Calculations on intermetallic ZrCu2Hg [Fm-3m, cubic] with r2SCAN meta-GGA yield a volume per atom of 16.0 Å³/atom.